Simulation summary

Crystal & Space group & System & measured & Method & Remark & Electron affinity [eV] \\
\hline
SnSiGe$_2$ & R3m & (11-20) face, 8.2 Å thick hydrogen-passivated film & - & PBEsol & - & 3.52 \\
beta-Si$_3$N$_4$ & - & (0001) face, 7.3 Å thick film & Si3N4 (amorphous): electron affinity 2 eV & PBE+D3 & - & 3.87 \\
half-Heusler ZrNiSn & F-43m & (110) surface, 4.3 Å film & - & LDA & - & 4.13 \\
Ga2AlP3 & I-4m2 & (100) surface, 3.9 Å film & - & PBE+D3(BJ) & - & 3.73 \\
Si-XII & - & (11-20) face, 7.0 Å thick hydrogen-passivated film & - & HSE06 & - & 3.32 \\
MoSSe & - & freestanding sheet & - & HSE06 & - & 4.04 \\
MoWS$_3$Se & Cm & freestanding sheet, 2-layer slab & - & PBE+D3(BJ) & doubtful & 3.71 \\
WSeS & - & freestanding sheet & - & PBE & doubtful & 3.82 \\
GaIn$_2$AsSb$_2$ & P3m1 & (11-20) face, 4.5 Å thick film & - & PBE & - & 3.77 \\
SnGe & P-3m1 & (10-10) face, 7.4 Å thick hydrogen-passivated film & - & r2SCAN & - & 4.21 \\
ZnMgO$_2$ & C2/m & (010) face, 4.5 Å thick film & - & r²SCAN+D3(BJ) & - & 3.92 \\
Sn$_2$GeSi & R3m & (11-20) face, 8.4 Å thick hydrogen-passivated film & - & PBE+D3(BJ) & - & 3.68 \\